Simulation summary

formula & symmetry & system & theory & remark & result \\
\hline
alpha-quartz silica & #154 & vacancy-vacancy pair (V$_{O}$–V$_{Si}$) & DFT (r2SCAN) & - & binding energy (positive if they attract) (v_O(0) + v_Si(0) → v_O–v_Si(0)) 5.04 eV; binding energy (positive if they attract) (v_O(0) + v_Si(-1) → v_O–v_Si(-1)) 5.71 eV \\
quartz-type germanium dioxide & - & Si-Y pair (Si$_{Ge}$–Y$_{Ge}$) & hybrid DFT (HSE06) & Si_Ge–Y_Ge can rearrange into a lower defect; Y_Ge can rearrange into a lower defect & binding energy (positive if they attract) (Si_Ge(0) + Y_Ge(0) → Si_Ge–Y_Ge(0)) 0.11 eV; binding energy (positive if they attract) (Si_Ge(0) + Y_Ge(-1) → Si_Ge–Y_Ge(-1)) 0.06 eV \\
monoclinic HfO2 & P21/c & La on Hf's site next to Sr on Hf's site & DFT (r2SCAN) & - & binding energy (positive if they attract) (La_Hf(-1) + Sr_Hf(-2) → La_Hf–Sr_Hf(-3)) -0.24 eV \\
corundum (alumina) & - & Ca-F pair (Ca$_{Al}$–F$_{O}$) & hybrid DFT (HSE06) & - & binding energy (positive if they attract) (Fermi level at the valence band's top) -0.01 eV; binding energy (positive if they attract) (Fermi level at mid-gap) 0.90 eV; binding energy (positive if they attract) (Fermi level at the conduction band's bottom) 0.64 eV; binding energy (positive if they attract) (between neutral defects) 7.96 eV \\
aluminum nitride & - & Y-Zr pair (Y$_{Al}$–Zr$_{Al}$) & hybrid DFT (HSE06) & - & binding energy (positive if they attract) (Fermi level at the valence band's top) -0.12 eV; binding energy (positive if they attract) (Fermi level at mid-gap) 0.00 eV; binding energy (positive if they attract) (Fermi level at the conduction band's bottom) 0.54 eV; binding energy (positive if they attract) (between neutral defects) 0.25 eV \\
c-boron arsenide & - & Si-H pair (Si$_{B}$–H$_{i}$) & hybrid DFT (HSE06) & - & binding energy (positive if they attract) (Si_B(+1) + H_i(-1) → Si_B–H_i(0)) 1.15 eV \\
diamond cubic Si & Fd-3m & C on Si's site next to interstitial Li & DFT (r2SCAN) & - & binding energy (positive if they attract) (C_Si(0) + Li_i(+1) → C_Si–Li_i(+1)) -0.19 eV \\
ordered Hf$_{0.5}$Zr$_{0.5}$O$_{2}$ & #7 & Ga-Y pair (Ga$_{Hf}$–Y$_{Hf}$), atomically ordered alloy & PBE0 & the host may rearrange around Ga_Hf–Y_Hf(+2); the host may rearrange around Ga_Hf(+1); the host may rearrange around Y_Hf(+1) & binding energy (positive if they attract) (Ga_Hf(+1) + Y_Hf(+1) → Ga_Hf–Y_Hf(+2)) 0.96 eV \\
4H-silicon carbide & #186 & Mg-C pair (Mg$_{Si}$–C$_{i}$) & hybrid DFT (HSE06) & Mg_Si–C_i(+2) can rearrange into a lower defect; Mg_Si–C_i can rearrange into a lower defect & binding energy (positive if they attract) (Fermi level at the valence band's top) 2.36 eV \\
beta-silicon nitride & - & H-O pair (H$_{i}$–O$_{i}$) & hybrid DFT (HSE06) & the host may rearrange around O_i(-2) & binding energy (positive if they attract) (Fermi level at the conduction band's bottom) -0.65 eV \\
monoclinic zirconia & #14 & Hf-vacancy pair (Hf$_{Zr}$–V$_{O}$) & hybrid DFT (HSE06) & - & binding energy (positive if they attract) (Hf_Zr(0) + v_O(+2) → Hf_Zr–v_O(+2)) 0.01 eV; binding energy (positive if they attract) (Hf_Zr(0) + v_O(+1) → Hf_Zr–v_O(+1)) -0.04 eV; binding energy (positive if they attract) (Hf_Zr(0) + v_O(0) → Hf_Zr–v_O(0)) -0.03 eV; binding energy (positive if they attract) (Hf_Zr(0) + v_O(-1) → Hf_Zr–v_O(-1)) -0.04 eV \\
A-type lanthanum oxide & - & Ge-O pair (Ge$_{La}$–O$_{i}$) & PBE0 & - & binding energy (positive if they attract) (Ge_La(+1) + O_i(+1) → Ge_La–O_i(+2)) 0.32 eV; binding energy (positive if they attract) (Ge_La(+1) + O_i(0) → Ge_La–O_i(+1)) -0.03 eV; binding energy (positive if they attract) (Ge_La(+1) + O_i(-2) → Ge_La–O_i(-1)) 1.18 eV \\
gallium nitride & - & C-C pair (C$_{Ga}$–C$_{N}$) & hybrid DFT (HSE06) & - & binding energy (positive if they attract) (C_Ga(+1) + C_N(0) → C_Ga–C_N(+1)) 1.52 eV; binding energy (positive if they attract) (C_Ga(+1) + C_N(-1) → C_Ga–C_N(0)) 1.44 eV \\
IGZO & #10 & vacancy-H pair (V$_{Zn}$–H$_{i}$), atomically ordered alloy & DFT (r2SCAN) & the host may rearrange around v_Zn–H_i(+2); a lower state of v_Zn–H_i(+2) may be missing; the host may rearrange around v_Zn(+1); a lower state of v_Zn(+1) may be missing & binding energy (positive if they attract) (v_Zn(+1) + H_i(+1) → v_Zn–H_i(+2)) 1.06 eV \\
sphalerite (zinc sulfide) & - & Cl-vacancy pair (Cl$_{S}$–V$_{Zn}$) & hybrid DFT (HSE06) & the host may rearrange around Cl_S–v_Zn(+1) & binding energy (positive if they attract) (Cl_S(+1) + v_Zn(0) → Cl_S–v_Zn(+1)) 0.82 eV \\
magnesium oxide & - & B-F pair (B$_{Mg}$–F$_{O}$) & PBE0 & B_Mg–F_O can rearrange into a lower defect & binding energy (positive if they attract) (B_Mg(+1) + F_O(+1) → B_Mg–F_O(+2)) 0.36 eV; binding energy (positive if they attract) (B_Mg(0) + F_O(+1) → B_Mg–F_O(+1)) 0.85 eV; binding energy (positive if they attract) (B_Mg(-1) + F_O(+1) → B_Mg–F_O(0)) 1.53 eV \\
indium phosphide & - & Be-Mg pair (Be$_{In}$–Mg$_{In}$) & hybrid DFT (HSE06) & - & binding energy (positive if they attract) (Fermi level at the valence band's top) 0.31 eV; binding energy (positive if they attract) (Fermi level at mid-gap) -0.29 eV; binding energy (positive if they attract) (Fermi level at the conduction band's bottom) -0.29 eV; binding energy (positive if they attract) (between neutral defects) 0.31 eV \\
cubic yttrium oxide & #206 & Hf-H pair (Hf$_{Y}$–H$_{i}$) & hybrid DFT (HSE06) & - & binding energy (positive if they attract) (Hf_Y(+1) + H_i(+1) → Hf_Y–H_i(+2)) -0.31 eV; binding energy (positive if they attract) (Hf_Y(+1) + H_i(-1) → Hf_Y–H_i(0)) 0.32 eV; binding energy (positive if they attract) (Hf_Y(0) + H_i(-1) → Hf_Y–H_i(-1)) 0.18 eV \\
wurtzite ZnO & P63mc & Ag on Zn's site next to Li on Zn's site & hybrid DFT (HSE06) & Li_Zn probably holds its hole too weakly here & binding energy (positive if they attract) (Fermi level at mid-gap) 0.06 eV; binding energy (positive if they attract) (Fermi level at the conduction band's bottom) -0.43 eV \\
alpha-tin monoxide & #129 & N-Na pair (N$_{O}$–Na$_{Sn}$) & hybrid DFT (HSE06) & - & binding energy (positive if they attract) (Fermi level at the valence band's top) -0.77 eV; binding energy (positive if they attract) (Fermi level at mid-gap) -0.77 eV; binding energy (positive if they attract) (Fermi level at the conduction band's bottom) -0.77 eV; binding energy (positive if they attract) (between neutral defects) -0.77 eV \\
gallium arsenide & - & Ga-S pair (Ga$_{As}$–S$_{As}$) & DFT (r2SCAN) & - & binding energy (positive if they attract) (Ga_As(0) + S_As(+1) → Ga_As–S_As(+1)) 0.16 eV; binding energy (positive if they attract) (Ga_As(-1) + S_As(+1) → Ga_As–S_As(0)) 0.37 eV; binding energy (positive if they attract) (Ga_As(-2) + S_As(+1) → Ga_As–S_As(-1)) 0.59 eV \\
C & Fd-3m & P on C's site next to interstitial H & hybrid DFT (HSE06) & - & binding energy (positive if they attract) (P_C(+1) + H_i(0) → P_C–H_i(+1)) -0.18 eV; binding energy (positive if they attract) (P_C(+1) + H_i(-1) → P_C–H_i(0)) 2.16 eV \\
zinc blende Si$_{0.5}$Ge$_{0.5}$ & - & vacancy-F pair (V$_{Si}$–F$_{i}$), atomically ordered alloy & DFT (r2SCAN) & v_Si–F_i(-1) can rearrange into a lower defect; F_i can rearrange into a lower defect & binding energy (positive if they attract) (v_Si(0) + F_i(-1) → v_Si–F_i(-1)) 1.35 eV \\
bixbyite In2O3 & Ia-3 & Ge on In's site next to Hf on In's site & hybrid DFT (HSE06) & - & binding energy (positive if they attract) (Fermi level at the host's own trapped hole's level) -0.30 eV; binding energy (positive if they attract) (Fermi level at mid-gap) -0.30 eV; binding energy (positive if they attract) (Fermi level at the conduction band's bottom) -0.30 eV; binding energy (positive if they attract) (between neutral defects) -0.30 eV \\